Simulation summary

- TiSi (space group Pnma), Ar migration by the interstitial mechanism, at the highest saddle for diffusion along [010], Ar next to 3 Ti and 2 Si, host Ti displaced off the lattice sites: r2SCAN energy ħω of the lower of the two Ar modes transverse to the diffusion path (frozen lattice) 38 meV, higher Ar vibrational frequency ħω normal to the jump path in a rigid host lattice 50 meV